{"formula": "Zn2SnGeO6", "sg": "R3", "case": "+1.6% (0001) biaxial strain, out-of-plane dimension fixed", "xc": "DFT (PBEsol)", "mean nearest-neighbor separation [angstrom]": 1.966, "shortest Zn nearest-neighbour distance [angstrom]": 2.005, "distance from Zn to its farthest first-shell neighbor [angstrom]": 2.026}
{"formula": "InGa3TeSe3", "sg": "P3m1", "case": "sheared by +1.2% between the [1-100] and [11-20] axes", "xc": "PBE+D3(BJ)", "mean nearest-neighbor separation [angstrom]": 2.540, "shortest Te nearest-neighbour distance [angstrom]": 2.632, "distance from Te to its farthest first-shell neighbor [angstrom]": 2.636}
{"formula": "MnFePtPd", "sg": "Cmmm", "case": "+2% (001) biaxial strain, out-of-plane dimension fixed", "xc": "DFT (PBEsol)", "mean nearest-neighbor separation [angstrom]": 2.639, "shortest Mn nearest-neighbour distance [angstrom]": 2.687, "distance from Mn to its farthest first-shell neighbor [angstrom]": 2.771}
{"formula": "IrPt2NiSi4", "sg": "Pm", "case": "+3% (100) biaxial strain, out-of-plane dimension fixed", "xc": "DFT-LDA", "mean nearest-neighbor separation [angstrom]": 2.392, "shortest Ni nearest-neighbour distance [angstrom]": 2.380, "distance from Ni to its farthest first-shell neighbor [angstrom]": 2.990}
{"formula": "Li2F", "sg": "P-3m1", "case": "ε = +1.6% along [11-20], all other strain components zero", "xc": "DFT (PBEsol)", "mean nearest-neighbor separation [angstrom]": 2.010, "shortest Li nearest-neighbour distance [angstrom]": 2.010, "distance from Li to its farthest first-shell neighbor [angstrom]": 2.034}
{"formula": "ScY2N3", "sg": "P-3m1", "case": "on the lattice of GdY2N3", "xc": "DFT (PBEsol)", "mean nearest-neighbor separation [angstrom]": 2.426, "mean distance d_avg of the 6 nearest atoms from the Sc site [angstrom]": 2.387}
{"formula": "ZrW3Si4", "sg": "Pmm2", "case": "sheared by +3% between the [001] and [010] axes", "xc": "DFT (PBEsol)", "mean nearest-neighbor separation [angstrom]": 2.528, "shortest W nearest-neighbour distance [angstrom]": 2.461, "distance from W to its farthest first-shell neighbor [angstrom]": 2.723}
{"formula": "SnSi2O6", "sg": "C222", "case": "lattice parameters set to GeSi2O6 values", "xc": "r2SCAN meta-GGA", "mean nearest-neighbor separation [angstrom]": 1.624, "mean distance d_avg of the 4 nearest atoms from the Sn site [angstrom]": 1.910}